Simulation summary

* PbGe3Te12 (space group I4/mmm): SG4 density of states within about 0.4 eV of the Fermi energy 0.415 states/eV per atom
* AgZn2GaS4, (100)-oriented film, ~11 Å slab cut parallel to {110} of the tetragonal parent structure, with O occupying the outermost S sites: HSE06 ionization energy 7.32 eV
* FeCo2Pt, (100)-oriented film, about 7 Å thick, with manganese in place of the outermost iron: PBEsol WF 4.80 eV
* NaLi2Sb (space group Fm-3m), (110) facet, film 12.0 angstroms in thickness: HISS+SOC computed band gap 1.29 eV